{"compound": "rhombohedral Sb2 Te3", "space_group": "R-3m", "system": "freestanding sheet, 2 layers", "method": "PBEsol+D3(BJ)", "electron affinity χ [eV]": 4.14}
{"compound": "GaAlP2", "space_group": "R3m", "system": "(11-20) surface, 9.7 Å film", "method": "HSE06@PBE", "ionisation energy [eV]": 5.98}